- Y4CoSi2 [I4/mmm]: r²SCAN computed band-gap energy 0.00 eV